Simulation summary

We ran DFT (r2SCAN) on tetragonal BaCaW<sub>2</sub>O<sub>8</sub> (I-4m2) (on the lattice of BaSrW2O8) and found that its lowest zone-center optical phonon frequency (negative if imaginary) is -50.86 cm⁻¹. We ran SevenNet-0 (machine-learned potential) on monoclinic Mg<sub>2</sub>SiTe<sub>3</sub>Se (Cm) (remark: doubtful: it relaxed to a cell whose proportions differ from the given one's by over 8%) and found that its Hill shear modulus is 9.25 GPa, its Hill-averaged Young's modulus is 24.49 GPa, its highest phonon frequency at q = 0 for the cell used in the calculation is 389.6 cm⁻¹, its energy of mixing ΔE<sub>mix</sub> (reference states: Mg<sub>2</sub>SiSe<sub>4</sub> and Mg<sub>2</sub>SiTe<sub>4</sub>, both in space group I-42m) is -1.588 meV per atom, its ν<sub>H</sub> is 0.323 and its longitudinal sound velocity v<sub>l</sub> (polycrystalline) is 2.997 km/s. When PdTe5 (P2/m) (+1.8% shear strain between [100] and [010]) is calculated with DFT (r2SCAN), the lowest zone-center optical phonon frequency (negative if imaginary) is 49.80 cm⁻¹. We ran hybrid DFT (HSE06) on orthorhombic K<sub>4</sub>Cu<sub>4</sub>SeS<sub>3</sub> (Imm2) (-1.2% biaxial strain in the (010) plane) (remark: without LO-TO splitting) and found that its ω<sub>max</sub>(Γ) is 319 cm⁻¹. When orthorhombic TiSnS<sub>2</sub>Se<sub>2</sub> (Imm2) is calculated with DFT (r2SCAN), the average DOS within approximately ±0.4 eV of the Fermi level is 0.167 states/eV per atom. We ran DFT (r2SCAN) on tetragonal LaTi<sub>2</sub>PdAu (I4mm) (remark: without LO-TO splitting) and found that its ω<sub>max</sub>(Γ) is 244 cm⁻¹. We ran SevenNet-l3i5 (machine-learned potential) on tetragonal CaVO<sub>2</sub>H (P4/mmm) (remark: not the ground state; doubtful: it relaxed to a cell whose proportions differ from the given one's by over 8%) and found that its Hill shear modulus is 38.25 GPa, its Hill-averaged Young's modulus is 106.1 GPa, its C11 is 243.7 GPa, its C12 is 200.8 GPa, its C13 is 89.16 GPa and its C33 is 209.8 GPa. When Ca2CdTe2S (Immm) is calculated with DFT (r2SCAN), the m<sub>e</sub>* is 0.69 m₀.